At the r2SCAN+rVV10 level, Na₂RbSbBr₆ in R3 shows a number of 4p electrons per rubidium atom in filled states of 6.0, a normalized first moment of the occupied Rb 4p projected density of states about the VBM of -9.58 eV, a number of 5s electrons per antimony atom in filled states of 2.0, a normalized first moment of the occupied Sb 5s projected density of states about the VBM of -7.32 eV, a number of 5p electrons per antimony atom in filled states of 2.1 and a number of 4p electrons per bromine atom in filled states of 5.5.

According to r2SCAN+rVV10, TlLaIn2Cl6 in R3 has a number of 5s electrons per indium atom in filled states of 1.9, a normalized first moment of the occupied In 5s projected density of states about the VBM of -1.96 eV, a number of 5p electrons per indium atom in filled states of 0.8, a number of 3p electrons per chlorine atom in filled states of 5.4 and a normalized first moment of the occupied Cl 3p projected density of states about the VBM of -2.59 eV.

According to r²SCAN, Th2PtP2 in P63/mmc has a number of 3p electrons per phosphorus atom in filled states of 3.6 and a band center ε_3p − E_F of occupied P states of -3.68 eV.

At the r2SCAN+U level, NiCuAg₂F₆ in P2₁/c shows a number of 4d electrons per silver atom in filled states of 10, a normalized first moment of the occupied Ag 4d projected density of states about the VBM of -0.58 eV, a number of 3d electrons per copper atom in filled states of 9.1, a normalized first moment of the occupied Cu 3d projected density of states about the VBM of -3.60 eV, a number of 3d electrons per nickel atom in filled states of 8.1 and a normalized first moment of the occupied Ni 3d projected density of states about the VBM of -2.47 eV.

At the r²SCAN level, Sn₃GaTi₁₂ in Pmmm shows a number of 5s electrons per tin atom in filled states of 1.3, a band center ε_5s − E_F of occupied Sn states of -8.36 eV, a number of 5p electrons per tin atom in filled states of 3.3 and a band center ε_5p − E_F of occupied Sn states of -3.12 eV.

At the r2SCAN+rVV10 level, CrRb₄S₄ in P4₂/nmc shows a number of 4p electrons per rubidium atom in filled states of 6.0, a normalized first moment of the occupied Rb 4p projected density of states about the VBM of -11.06 eV, a number of 3d electrons per chromium atom in filled states of 4.8, a normalized first moment of the occupied Cr 3d projected density of states about the VBM of -2.54 eV, a number of 3p electrons per sulfur atom in filled states of 5.0 and a normalized first moment of the occupied S 3p projected density of states about the VBM of -2.04 eV.

According to r2SCAN+U+rVV10, CrInTl₂Cl₆ in R-3 has a number of 6s electrons per thallium atom in filled states of 1.9, a normalized first moment of the occupied Tl 6s projected density of states about the VBM of -3.91 eV, a number of 6p electrons per thallium atom in filled states of 0.7, a number of 5s electrons per indium atom in filled states of 1.8, a normalized first moment of the occupied In 5s projected density of states about the VBM of -2.10 eV and a number of 5p electrons per indium atom in filled states of 0.9.

According to r²SCAN, Ga₃ZnSr in I4mm has a number of 3d electrons per zinc atom in filled states of 9.9, a band center ε_3d − E_F of occupied Zn states of -7.63 eV, a number of 4s electrons per gallium atom in filled states of 1.2, a band center ε_4s − E_F of occupied Ga states of -6.23 eV, a number of 4p electrons per gallium atom in filled states of 2.5 and a band center ε_4p − E_F of occupied Ga states of -3.08 eV.

At the r2SCAN+rVV10 level, C₄H₆ClN₃O₅ in Pca2₁ shows a number of 2p electrons per carbon atom in filled states of 2.4, a normalized first moment of the occupied C 2p projected density of states about the VBM of -5.63 eV, a number of 1s electrons per hydrogen atom in filled states of 0.5, a normalized first moment of the occupied H 1s projected density of states about the VBM of -7.09 eV, a number of 2p electrons per oxygen atom in filled states of 4.7 and a normalized first moment of the occupied O 2p projected density of states about the VBM of -3.04 eV.

At the r²SCAN level, half-Heusler SnNiTh shows a number of 6d electrons per thorium atom in filled states of 3.0, a normalized first moment of the occupied Th 6d projected density of states about the VBM of -2.04 eV, a number of 5f electrons per thorium atom in filled states of 0.5, a normalized first moment of the occupied Th 5f projected density of states about the VBM of -1.44 eV, a number of 3d electrons per nickel atom in filled states of 8.8 and a normalized first moment of the occupied Ni 3d projected density of states about the VBM of -1.69 eV.

According to r²SCAN, Ba2Ce3O8 in C2/m has a number of 2p electrons per oxygen atom in filled states of 4.8 and a normalized first moment of the occupied O 2p projected density of states about the VBM of -1.06 eV.

According to r2SCAN+rVV10, C₁₇H₁₅BrOS in P2₁ has a number of 3p electrons per sulfur atom in filled states of 4.0, a normalized first moment of the occupied S 3p projected density of states about the VBM of -2.71 eV, a number of 4p electrons per bromine atom in filled states of 5.0 and a normalized first moment of the occupied Br 4p projected density of states about the VBM of -2.98 eV.

According to r2SCAN+rVV10, SnPdSrSb in Cmcm has a number of 5s electrons per antimony atom in filled states of 1.7, a band center ε_5s − E_F of occupied Sb states of -9.64 eV, a number of 5p electrons per antimony atom in filled states of 3.8 and a band center ε_5p − E_F of occupied Sb states of -3.09 eV.

According to r2SCAN+U, Li2CoP4O12 in C2/c has a number of 3d electrons per cobalt atom in filled states of 7.2, a normalized first moment of the occupied Co 3d projected density of states about the VBM of -2.08 eV, a number of 3p electrons per phosphorus atom in filled states of 1.1, a normalized first moment of the occupied P 3p projected density of states about the VBM of -6.37 eV, a number of 2p electrons per oxygen atom in filled states of 5.0 and a normalized first moment of the occupied O 2p projected density of states about the VBM of -3.81 eV.

At the r²SCAN level, IrNi₃ in P6₃/mmc shows a number of 3d electrons per nickel atom in filled states of 8.7, a band center ε_3d − E_F of occupied Ni states of -2.40 eV, a number of 5d electrons per iridium atom in filled states of 8.1 and a band center ε_5d − E_F of occupied Ir states of -3.52 eV.

At the r²SCAN level, SnSrSiS₄ in P2₁/m shows a number of 5s electrons per tin atom in filled states of 1.9, a normalized first moment of the occupied Sn 5s projected density of states about the VBM of -4.87 eV, a number of 5p electrons per tin atom in filled states of 1.5, a number of 3p electrons per silicon atom in filled states of 2.3, a number of 3p electrons per sulfur atom in filled states of 4.8 and a normalized first moment of the occupied S 3p projected density of states about the VBM of -2.02 eV.

According to r²SCAN, MgHf2Zn6 in P6/mmm has a number of 5d electrons per hafnium atom in filled states of 3.8, a band center ε_5d − E_F of occupied Hf states of -2.03 eV, a number of 3d electrons per zinc atom in filled states of 9.9 and a band center ε_3d − E_F of occupied Zn states of -7.49 eV.

At the r²SCAN level, TaCrBa₂S₆ in Fm-3m shows a number of 5p electrons per barium atom in filled states of 6.0, a normalized first moment of the occupied Ba 5p projected density of states about the VBM of -12.58 eV, a number of 3d electrons per chromium atom in filled states of 4.7, a normalized first moment of the occupied Cr 3d projected density of states about the VBM of -2.85 eV, a number of 5d electrons per tantalum atom in filled states of 3.6 and a number of 3p electrons per sulfur atom in filled states of 4.9.

At the r²SCAN level, SnF₃ in P4₂/mcm shows a number of 5s electrons per tin atom in filled states of 1.2, a normalized first moment of the occupied Sn 5s projected density of states about the VBM of -4.00 eV, a number of 5p electrons per tin atom in filled states of 0.6, a normalized first moment of the occupied Sn 5p projected density of states about the VBM of -5.02 eV, a number of 2p electrons per fluorine atom in filled states of 5.6 and a normalized first moment of the occupied F 2p projected density of states about the VBM of -3.81 eV.

At the r²SCAN level, Pt₆CoV₂ in Fmmm shows a number of 3d electrons per vanadium atom in filled states of 3.8, a band center ε_3d − E_F of occupied V states of -2.59 eV, a number of 3d electrons per cobalt atom in filled states of 7.7, a band center ε_3d − E_F of occupied Co states of -2.74 eV, a number of 5d electrons per platinum atom in filled states of 8.9 and a band center ε_5d − E_F of occupied Pt states of -3.84 eV.

At the r²SCAN level, Co₃Nb₃N in Fd-3m shows a number of 4d electrons per niobium atom in filled states of 4.1, a band center ε_4d − E_F of occupied Nb states of -2.72 eV, a number of 3d electrons per cobalt atom in filled states of 7.7, a band center ε_3d − E_F of occupied Co states of -2.71 eV, a number of 2p electrons per nitrogen atom in filled states of 4.0 and a band center ε_2p − E_F of occupied N states of -6.12 eV.

According to r²SCAN, Al₂CaBa₂Ge₂ in Immm has a number of 4p electrons per germanium atom in filled states of 3.8 and a band center ε_4p − E_F of occupied Ge states of -2.14 eV.

According to r²SCAN, Hf3GeAs2 in Immm has a number of 5d electrons per hafnium atom in filled states of 3.0, a band center ε_5d − E_F of occupied Hf states of -3.61 eV, a number of 4s electrons per germanium atom in filled states of 1.3, a band center ε_4s − E_F of occupied Ge states of -9.62 eV, a number of 4p electrons per germanium atom in filled states of 3.2 and a band center ε_4p − E_F of occupied Ge states of -3.28 eV.

At the r²SCAN level, Zn₂Cu₁₀Y in Fmmm shows a number of 4d electrons per yttrium atom in filled states of 2.3, a band center ε_4d − E_F of occupied Y states of -2.83 eV, a number of 3d electrons per copper atom in filled states of 9.8, a band center ε_3d − E_F of occupied Cu states of -3.12 eV, a number of 3d electrons per zinc atom in filled states of 10 and a band center ε_3d − E_F of occupied Zn states of -7.75 eV.

At the r²SCAN level, BaGa2Si2O8 in C2/c shows a number of 5p electrons per barium atom in filled states of 5.9, a normalized first moment of the occupied Ba 5p projected density of states about the VBM of -10.06 eV, a number of 4s electrons per gallium atom in filled states of 0.5, a normalized first moment of the occupied Ga 4s projected density of states about the VBM of -6.05 eV, a number of 4p electrons per gallium atom in filled states of 0.8 and a normalized first moment of the occupied Ga 4p projected density of states about the VBM of -3.44 eV.

At the r2SCAN+U level, CrV₂P₃O₁₂ in C2/c shows a number of 2p electrons per oxygen atom in filled states of 5.0 and a normalized first moment of the occupied O 2p projected density of states about the VBM of -4.78 eV.

At the r2SCAN+rVV10 level, C16H28Cl2Pt in P-1 shows a number of 5d electrons per platinum atom in filled states of 8.5, a normalized first moment of the occupied Pt 5d projected density of states about the VBM of -1.99 eV, a number of 2p electrons per carbon atom in filled states of 3.2, a number of 1s electrons per hydrogen atom in filled states of 0.7, a normalized first moment of the occupied H 1s projected density of states about the VBM of -4.71 eV and a number of 3p electrons per chlorine atom in filled states of 5.5.

According to r²SCAN, Sn₂ScY₂ in P4/mbm has a number of 5p electrons per tin atom in filled states of 3.2 and a band center ε_5p − E_F of occupied Sn states of -2.36 eV.

At the r²SCAN level, PaAc₃P₂N₈ in P-3m1 shows a number of 5f electrons per protactinium atom in filled states of 1.6, a normalized first moment of the occupied Pa 5f projected density of states about the VBM of -2.60 eV, a number of 3p electrons per phosphorus atom in filled states of 1.1, a normalized first moment of the occupied P 3p projected density of states about the VBM of -4.94 eV, a number of 2p electrons per nitrogen atom in filled states of 4.0 and a normalized first moment of the occupied N 2p projected density of states about the VBM of -2.67 eV.

According to r²SCAN, Nb₂Ti₃B₆ in Cmmm has a number of 3d electrons per titanium atom in filled states of 2.8, a band center ε_3d − E_F of occupied Ti states of -2.13 eV, a number of 4d electrons per niobium atom in filled states of 4.1, a band center ε_4d − E_F of occupied Nb states of -2.67 eV, a number of 2p electrons per boron atom in filled states of 2.6 and a band center ε_2p − E_F of occupied B states of -4.09 eV.

According to r²SCAN, CaFe2Al3 in Cmcm has a number of 3d electrons per iron atom in filled states of 6.9, a band center ε_3d − E_F of occupied Fe states of -2.29 eV, a number of 3p electrons per aluminum atom in filled states of 2.6 and a band center ε_3p − E_F of occupied Al states of -2.95 eV.

According to r2SCAN+rVV10, La₄GeSbTe₂ in P2/m has a number of 5d electrons per lanthanum atom in filled states of 2.0, a number of 4f electrons per lanthanum atom in filled states of 0.2, a band center ε_4f − E_F of occupied La states of -1.93 eV, a number of 4s electrons per germanium atom in filled states of 1.4, a band center ε_4s − E_F of occupied Ge states of -7.63 eV and a number of 4p electrons per germanium atom in filled states of 3.1.